Calculations on Zr4NbZn5(110) [P4/mmm] (t_film = 7.1 Å) with optB88-vdW (remark: doubtful: it includes the strain energy of another functional's geometry) yield a surface energy of 1.74 J/m².
Calculations on NbMnIrAl(110) [F-43m] (t_film = 6.4 Å) with r2SCAN meta-GGA (remark: doubtful) yield a surface energy of 1.89 J/m².
Calculations on KNaTeBr6(11-20) [P312] (t_film = 7.3 Å) with HSE06 hybrid DFT yield an ionization energy of 7.15 eV.
Calculations on a neutral La vacancy in La2CuGa4Al3 [P-4m2] (30-atom cell) with HSE06 hybrid DFT (remark: doubtful: the average over energy may be far from the value at the Fermi level itself, and can even change the other way) yield a density of states within about 0.4 eV of the Fermi level of 0.256 states/eV per atom.